Within HSE06+D3, C$_{12}$H$_{14}$N$_{4}$O$_{2}$ (P2$_{1}$/c) is found to have a shortest distance from C to its first shell of neighbours of 1.077 Å and a longest distance from C to its first shell of neighbours of 1.447 Å.

Ta$_{2}$Mo$_{4}$C$_{3}$ (C2/m) was studied in r²SCAN, where its shortest distance from C to its first shell of neighbours equals 2.109 Å and its longest distance from C to its first shell of neighbours equals 2.165 Å.

C7H5P (Pc) was studied in HSE06+D3, where its shortest distance from C to its first shell of neighbours equals 1.067 Å and its longest distance from C to its first shell of neighbours equals 1.426 Å.

Within r2SCAN+D3(BJ), C$_{28}$H$_{16}$N$_{2}$ (C2/c) is found to have a shortest distance from C to its first shell of neighbours of 1.080 Å and a longest distance from C to its first shell of neighbours of 1.431 Å.

Within r2SCAN+D3(BJ), C$_{22}$H$_{18}$N$_{2}$O$_{2}$S$_{4}$ (P2$_{1}$/c) is found to have a shortest distance from C to its first shell of neighbours of 1.083 Å and a longest distance from C to its first shell of neighbours of 1.503 Å.

Within r2SCAN+D3(BJ), C$_{2}$H$_{2}$Cl$_{4}$ (P2$_{1}$/c) is found to have a shortest distance from C to its first shell of neighbours of 1.088 Å and a longest distance from C to its first shell of neighbours of 1.089 Å.

Within HSE06+D3, C$_{8}$H$_{6}$N$_{2}$S$_{6}$ (P2$_{1}$/c) is found to have a shortest distance from C to its first shell of neighbours of 1.086 Å and a longest distance from C to its first shell of neighbours of 1.453 Å.

Within r²SCAN, SnGeSi$_{7}$C$_{3}$ (Cm) is found to have a shortest distance from C to its first shell of neighbours of 1.875 Å and a longest distance from C to its first shell of neighbours of 2.098 Å.

C28H14O6 (P21/c) was studied in r2SCAN+D3(BJ), where its shortest distance from C to its first shell of neighbours equals 1.081 Å and its longest distance from C to its first shell of neighbours equals 1.468 Å.